Calculated properties

Rh3Sn (space group P63/mmc), (10-10) surface, 4.8 Å film by DFT-PBEsol → density of states within about 0.2 eV of the Fermi level 1.307 states/eV per atom
tetragonal Pt2Ag3(101) surface (space group No. 139), 8.3 Å thick film by DFT-r2SCAN → density of states within about 0.2 eV of the Fermi level 0.490 states/eV per atom
monoclinic HgZn2Te3 (space group No. 6) by DFT (LDA) → theoretical gap between filled and empty levels 0.194 eV
orthorhombic LuCuCoAs2 (space group No. 22) by DFT-PBEsol → volume 15.5 Å³/atom
monoclinic V2CuGa(010) surface (space group No. 11), 4.7 Å thick film by r2SCAN+rVV10 → work function 4.08 eV
La2Fe3 (space group P-3m1) by DFT-PBEsol → volume 22.3 Å³/atom
gamma-indium(II) selenide (space group No. 160), Ir_Se defect (site 1 of 2), 25% Ir doping by DFT (LDA) → theoretical gap between filled and empty levels 0.000 eV
rhombohedral CoOsF6 (space group No. 148) by DFT-HSE06 → net magnetic moment 0.38 μB/atom
MnFeIr4Ga8 (space group C2/m) by DFT-r2SCAN (remark: doubtful: the reference from which the result counts may be unsound) → energy of mixing from MnIr2Ga4 and FeIr2Ga4 in the R-3m structure 0.877 meV/atom
rhombohedral Ba2PI (space group No. 166), neutral V_Ba defect, 28 atoms per supercell by DFT (LDA) → net spin moment of the cell 2 μB, largest spin moment on one atom 0.541 μB
tetragonal La5Ga2Sn (space group No. 140), neutral La_Ga defect, 32 atoms per supercell by DFT-r2SCAN → mean outward shift of the defect site's first shell of neighbours -0.140 Å, largest shift of a host atom 0.318 Å
Sc2ZrIn, (100)-oriented film, approximately 13 Å in thickness, {110}-oriented in the parent tetragonal frame, lithium in place of the outermost scandium by DFT-HSE06 → work function 3.25 eV
triclinic Ba2ZnSi2SO6 (space group No. 1), middle dopant–dopant configuration by PBEsol+D3 (remark: doubtful: it includes the strain energy of another functional's geometry) → interaction energy of the pair (negative for attraction) -0.233 eV
tetragonal Pd4Ag5(001) surface (space group No. 139), 6.0 Å thick film by DFT-HSE06 (remark: doubtful: the k-mesh, or the interpolation on it, may be too coarse) → work function 4.64 eV
tetragonal Ir4Rh(110) surface (space group No. 87), 12.8 Å thick film by v2-sregTM → work function 5.07 eV
HfNbSn (space group I4/mmm), (001) surface, 22.7 Å film by r2SCAN+rVV10 → density of states within about 0.2 eV of the Fermi level 0.432 states/eV per atom